{"formula": "neutral Se atom interacting with a neutral Xe atom in vacuum", "case": "lowest electronic state found, relative to the separated-atom limit", "xc": "scalar-relativistic CCSD(T)", "remark": "not checked against measurements", "pair potential V(r) at r = 1.4 Å [eV]": 49.10, "pair potential V(r) at r = 1.5 Å [eV]": 33.38, "pair potential V(r) at r = 1.6 Å [eV]": 22.50, "pair potential V(r) at r = 1.8 Å [eV]": 9.971, "pair potential V(r) at r = 2 Å [eV]": 4.310, "pair potential V(r) at r = 2.2 Å [eV]": 1.913}
{"formula": "neutral Zn atom interacting with a neutral Ba atom in vacuum", "case": "lowest electronic state found, relative to the separated-atom limit", "xc": "scalar-relativistic r2SCAN", "remark": "not checked against measurements", "pair potential V(r) at r = 2.2 Å [eV]": 2.178, "pair potential V(r) at r = 2.4 Å [eV]": 1.139, "pair potential V(r) at r = 2.6 Å [eV]": 0.576, "pair potential V(r) at r = 2.8 Å [eV]": 0.192, "pair potential V(r) at r = 3 Å [eV]": 0.019, "pair potential V(r) at r = 3.25 Å [eV]": -0.025}
{"formula": "isolated system of two neutral scandium atoms", "case": "lowest electronic state found, relative to the separated-atom limit", "xc": "scalar-relativistic r2SCAN", "remark": "not checked against measurements", "pair potential V(r) at r = 1.1 Å [eV]": 50.58, "pair potential V(r) at r = 1.2 Å [eV]": 33.04, "pair potential V(r) at r = 1.3 Å [eV]": 21.28, "pair potential V(r) at r = 1.4 Å [eV]": 13.36, "pair potential V(r) at r = 1.5 Å [eV]": 8.117, "pair potential V(r) at r = 1.6 Å [eV]": 4.642}
{"formula": "neutral Ar atom interacting with a neutral Xe atom in vacuum", "case": "lowest electronic state found, relative to the separated-atom limit", "xc": "scalar-relativistic MP2", "remark": "the same calculation in r2SCAN missed its lab check on noble gases' repulsion below 80 eV", "pair potential V(r) at r = 0.4 Å [eV]": 3139.1, "pair potential V(r) at r = 0.45 Å [eV]": 2293.0, "pair potential V(r) at r = 0.5 Å [eV]": 1727.7, "pair potential V(r) at r = 0.6 Å [eV]": 1013.1, "pair potential V(r) at r = 0.7 Å [eV]": 616.0, "pair potential V(r) at r = 0.8 Å [eV]": 401.3}
{"formula": "neutral K atom interacting with a neutral Pb atom in vacuum", "case": "lowest electronic state found, relative to the separated-atom limit", "xc": "scalar-relativistic LDA", "remark": "not checked against measurements; lacks spin-orbit coupling, which matters here", "pair potential V(r) at r = 2.8 Å [eV]": -1.229}
{"formula": "neutral N atom interacting with a neutral Ar atom in vacuum", "case": "lowest electronic state found, relative to the separated-atom limit", "xc": "scalar-relativistic PBE0", "remark": "not checked against measurements", "pair potential V(r) at r = 2.4 Å [eV]": 0.386, "pair potential V(r) at r = 2.6 Å [eV]": 0.183, "pair potential V(r) at r = 2.8 Å [eV]": 0.082, "pair potential V(r) at r = 3 Å [eV]": 0.034}
{"formula": "neutral Cr atom interacting with a neutral Y atom in vacuum", "case": "lowest electronic state found, relative to the separated-atom limit", "xc": "scalar-relativistic r2SCAN", "remark": "not checked against measurements", "pair potential V(r) at r = 0.6 Å [eV]": 886.5, "pair potential V(r) at r = 0.7 Å [eV]": 522.9, "pair potential V(r) at r = 0.8 Å [eV]": 304.9, "pair potential V(r) at r = 0.9 Å [eV]": 180.2, "pair potential V(r) at r = 1 Å [eV]": 110.5, "pair potential V(r) at r = 1.1 Å [eV]": 67.70}
{"formula": "neutral Tc atom interacting with a neutral Ru atom in vacuum", "case": "lowest electronic state found, relative to the separated-atom limit", "xc": "scalar-relativistic MP2", "remark": "not checked against measurements; less sure, as one determinant describes the pair poorly", "pair potential V(r) at r = 1.8 Å [eV]": -2.441, "pair potential V(r) at r = 2 Å [eV]": -3.752}
{"formula": "neutral Zr atom interacting with a neutral Ag atom in vacuum", "case": "lowest electronic state found, relative to the separated-atom limit", "xc": "scalar-relativistic LDA", "remark": "not checked against measurements", "pair potential V(r) at r = 0.7 Å [eV]": 922.4, "pair potential V(r) at r = 0.8 Å [eV]": 545.6, "pair potential V(r) at r = 0.9 Å [eV]": 325.0, "pair potential V(r) at r = 1 Å [eV]": 198.6, "pair potential V(r) at r = 1.1 Å [eV]": 124.3, "pair potential V(r) at r = 1.2 Å [eV]": 78.92}
{"formula": "neutral C atom interacting with a neutral Ar atom in vacuum", "case": "lowest electronic state found, relative to the separated-atom limit", "xc": "scalar-relativistic MP2", "remark": "not checked against measurements", "pair potential V(r) at r = 0.8 Å [eV]": 74.56, "pair potential V(r) at r = 0.9 Å [eV]": 44.53, "pair potential V(r) at r = 1 Å [eV]": 26.74, "pair potential V(r) at r = 1.1 Å [eV]": 16.30, "pair potential V(r) at r = 1.2 Å [eV]": 10.17, "pair potential V(r) at r = 1.3 Å [eV]": 6.527}
{"formula": "neutral I atom interacting with a neutral Pt atom in vacuum", "case": "lowest electronic state found, relative to the separated-atom limit", "xc": "scalar-relativistic ωB97M-V", "remark": "not checked against measurements", "pair potential V(r) at r = 0.9 Å [eV]": 530.7, "pair potential V(r) at r = 1 Å [eV]": 336.5, "pair potential V(r) at r = 1.1 Å [eV]": 214.2}
{"formula": "an isolated pair of neutral Si and Pt atoms", "case": "lowest electronic state found, relative to the separate atoms", "xc": "scalar-relativistic r2SCAN", "remark": "not checked against measurements; lacks spin-orbit coupling, which matters here", "pair potential V(r) at r = 1.5 Å [eV]": 5.499, "pair potential V(r) at r = 1.6 Å [eV]": 0.616, "pair potential V(r) at r = 1.8 Å [eV]": -4.218, "pair potential V(r) at r = 2 Å [eV]": -5.579}
{"formula": "neutral Mn atom interacting with a neutral As atom in vacuum", "case": "lowest electronic state found, relative to the separated-atom limit", "xc": "scalar-relativistic LDA", "remark": "not checked against measurements", "pair potential V(r) at r = 1.2 Å [eV]": 37.69, "pair potential V(r) at r = 1.3 Å [eV]": 22.89, "pair potential V(r) at r = 1.4 Å [eV]": 12.95, "pair potential V(r) at r = 1.5 Å [eV]": 6.575, "pair potential V(r) at r = 1.6 Å [eV]": 2.565, "pair potential V(r) at r = 1.8 Å [eV]": -1.333}
{"formula": "an isolated pair of neutral Cr and Bi atoms", "case": "lowest electronic state found, relative to the separate atoms", "xc": "scalar-relativistic Hartree-Fock", "remark": "not checked against measurements; lacks spin-orbit coupling, which matters here", "pair potential V(r) at r = 1.8 Å [eV]": 10.05, "pair potential V(r) at r = 2 Å [eV]": 4.648, "pair potential V(r) at r = 2.2 Å [eV]": 1.989, "pair potential V(r) at r = 2.4 Å [eV]": 0.700}
{"formula": "neutral V atom interacting with a neutral Zn atom in vacuum", "case": "lowest electronic state found, relative to the separated-atom limit", "xc": "scalar-relativistic Hartree-Fock", "remark": "not checked against measurements", "pair potential V(r) at r = 0.6 Å [eV]": 614.6, "pair potential V(r) at r = 0.7 Å [eV]": 353.2, "pair potential V(r) at r = 0.8 Å [eV]": 217.4, "pair potential V(r) at r = 0.9 Å [eV]": 139.4, "pair potential V(r) at r = 1 Å [eV]": 91.29, "pair potential V(r) at r = 1.1 Å [eV]": 60.03}
{"formula": "neutral Se atom interacting with a neutral Kr atom in vacuum", "case": "lowest electronic state found, relative to the separated-atom limit", "xc": "scalar-relativistic ωB97M-V", "remark": "not checked against measurements", "pair potential V(r) at r = 0.3 Å [eV]": 7898.9, "pair potential V(r) at r = 0.35 Å [eV]": 5322.0, "pair potential V(r) at r = 0.4 Å [eV]": 3716.0, "pair potential V(r) at r = 0.45 Å [eV]": 2648.5, "pair potential V(r) at r = 0.5 Å [eV]": 1951.6, "pair potential V(r) at r = 0.6 Å [eV]": 1101.2}
{"formula": "neutral F atom interacting with a neutral Pt atom in vacuum", "case": "lowest electronic state found, relative to the separated-atom limit", "xc": "scalar-relativistic r2SCAN", "remark": "not checked against measurements; lacks spin-orbit coupling, which matters here", "pair potential V(r) at r = 0.8 Å [eV]": 185.9, "pair potential V(r) at r = 0.9 Å [eV]": 110.9, "pair potential V(r) at r = 1 Å [eV]": 65.70, "pair potential V(r) at r = 1.1 Å [eV]": 37.62, "pair potential V(r) at r = 1.2 Å [eV]": 20.15, "pair potential V(r) at r = 1.3 Å [eV]": 9.474}
{"formula": "neutral K atom interacting with a neutral Cr atom in vacuum", "case": "lowest electronic state found, relative to the separated-atom limit", "xc": "scalar-relativistic r2SCAN", "remark": "not checked against measurements", "pair potential V(r) at r = 0.2 Å [eV]": 8741.1, "pair potential V(r) at r = 0.25 Å [eV]": 5497.2, "pair potential V(r) at r = 0.3 Å [eV]": 3603.0, "pair potential V(r) at r = 0.35 Å [eV]": 2440.8, "pair potential V(r) at r = 0.4 Å [eV]": 1700.2, "pair potential V(r) at r = 0.45 Å [eV]": 1223.4}
{"formula": "an isolated pair of neutral Mo and Rh atoms", "case": "lowest electronic state found, relative to the separate atoms", "xc": "scalar-relativistic MP2", "remark": "not checked against measurements", "pair potential V(r) at r = 1.1 Å [eV]": 109.4, "pair potential V(r) at r = 1.2 Å [eV]": 64.08, "pair potential V(r) at r = 1.3 Å [eV]": 36.18}
{"formula": "an isolated pair of neutral Ba and Os atoms", "case": "lowest electronic state found, relative to the separate atoms", "xc": "scalar-relativistic MP2", "remark": "not checked against measurements; lacks spin-orbit coupling, which matters here; far from CCSD(T), as second order isn't enough", "pair potential V(r) at r = 1.8 Å [eV]": 3.105, "pair potential V(r) at r = 2 Å [eV]": -1.427}
{"formula": "neutral Al atom interacting with a neutral V atom in vacuum", "case": "lowest electronic state found, relative to the separated-atom limit", "xc": "scalar-relativistic Hartree-Fock", "remark": "not checked against measurements", "pair potential V(r) at r = 0.45 Å [eV]": 882.5, "pair potential V(r) at r = 0.5 Å [eV]": 651.6, "pair potential V(r) at r = 0.6 Å [eV]": 385.9, "pair potential V(r) at r = 0.7 Å [eV]": 250.6, "pair potential V(r) at r = 0.8 Å [eV]": 167.5, "pair potential V(r) at r = 0.9 Å [eV]": 108.8}
{"formula": "an isolated pair of neutral K and Ir atoms", "case": "lowest electronic state found, relative to the separate atoms", "xc": "scalar-relativistic ωB97M-V", "remark": "not checked against measurements", "pair potential V(r) at r = 0.3 Å [eV]": 8392.0, "pair potential V(r) at r = 0.35 Å [eV]": 5626.3, "pair potential V(r) at r = 0.4 Å [eV]": 3880.7, "pair potential V(r) at r = 0.45 Å [eV]": 2732.4, "pair potential V(r) at r = 0.5 Å [eV]": 1971.1, "pair potential V(r) at r = 0.6 Å [eV]": 1096.7}
{"formula": "neutral La atom interacting with a neutral Tl atom in vacuum", "case": "lowest electronic state found, relative to the separated-atom limit", "xc": "scalar-relativistic PBE0", "remark": "not checked against measurements", "pair potential V(r) at r = 0.4 Å [eV]": 9495.8, "pair potential V(r) at r = 0.45 Å [eV]": 6670.9, "pair potential V(r) at r = 0.5 Å [eV]": 4840.7, "pair potential V(r) at r = 0.6 Å [eV]": 2671.4, "pair potential V(r) at r = 0.7 Å [eV]": 1546.0, "pair potential V(r) at r = 0.8 Å [eV]": 941.9}
{"formula": "neutral Sr atom interacting with a neutral Cd atom in vacuum", "case": "lowest electronic state found, relative to the separated-atom limit", "xc": "scalar-relativistic PBE0", "remark": "not checked against measurements", "pair potential V(r) at r = 1.3 Å [eV]": 62.98, "pair potential V(r) at r = 1.4 Å [eV]": 43.64, "pair potential V(r) at r = 1.5 Å [eV]": 30.72, "pair potential V(r) at r = 1.6 Å [eV]": 21.99, "pair potential V(r) at r = 1.8 Å [eV]": 11.91, "pair potential V(r) at r = 2 Å [eV]": 6.792}